compound	space group	functional	result
AcPaNi2Si2	P-3m1	r2SCAN	Ac 6d electron count per atom (filled states) 2.2; band center ε_6d − EF of occupied Ac states -2.71 eV; Ac 5f electron count per atom (filled states) 0.4; band center ε_5f − EF of occupied Ac states -2.54 eV; Pa 6d electron count per atom (filled states) 3.3; band center ε_6d − EF of occupied Pa states -3.12 eV
Li2BaMg2Ge2	R-3m	r2SCAN	dNN(Li–Ge) 2.66 Å; dNN(Mg–Ge) 2.79 Å; dNN(Ba–Mg) 3.57 Å
CsAlThS4	P21/m	r²SCAN+rVV10	theoretical minimum vertical gap between the valence and conduction bands 2.94 eV; theoretical SOC-corrected band gap 2.75 eV
Mg2Ti4O9	P-3c1	r²SCAN+U	ΔE_hull 25 meV atom⁻¹; mass per unit volume 4.13 g/cm3
Pd5Ga2Al	Pbam	r2SCAN	volume 14 Å^3/atom
Mg2Ag2Au5	P-1	r2SCAN	electronic DOS at the Fermi energy 0.26 per eV per atom
MgZrWO6	P42nm	r2SCAN	theoretical smallest direct gap including spin–orbit coupling (SOC) 2.83 eV
Pt2Au3	R-3m	r2SCAN	unscreened Drude plasma frequency ħω_p 6.28 eV; lowest bare plasma energy over all polarisations 5.82 eV; lowest plasmon energy 23.97 eV; Q_LSP (−ε′/ε″) at 633 nm 0.75; opaque-surface solar absorptance α_sol 27 %; visible light transmittance of a 10 nm film 27 %
LaZn3	Pmmn	r2SCAN	electronic DOS at the Fermi energy 0.63 per eV per atom
MoCrMn	Imma	r2SCAN	electronic DOS at the Fermi energy 1.04 per eV per atom
BaSrPbBr6	P-31c	r²SCAN+rVV10	ΔE_hull 79 meV atom⁻¹; E_coh 3.73 eV atom⁻¹; mass per unit volume 4.31 g/cm3; formation energy with SOC -1.901 eV atom⁻¹
Cs2MgU3O12	R-3m	r2SCAN	O 2p electron count per atom (filled states) 4.5; band center ε_2p − EF of occupied O states -2.12 eV